Simulation summary

Calculations on the reaction Ta((CH3)3CN)(N(CH3)2)(NH)* + H* → Ta((CH3)3CN)(NH)* + HN(CH3)2* on N-terminated ε-TaN(10-11) with rev-vdW-DF2 (remark: the saddle is only one stage's, and another may be higher; DFT didn't follow the whole path) yield a Ta-N distance in the transition state (breaking bond) of 3.50 Å, a N-H distance in the transition state (forming bond) of 1.03 Å, a magnitude of the transition state's imaginary frequency (rigid slab) of 151 cm-1, a net Bader charge on the adsorbate in the transition state of -0.55 e and a zero-point correction to the forward barrier of 0.08 eV.